Calculated properties

BaIn₂SiGe (100) surface (#107), thickness t = 6.9 Å
functional: r²SCAN
work function: 3.7 eV

NbS₂ (101) surface (#136), thickness t = 8.7 Å
functional: PBE
work function: 5.3 eV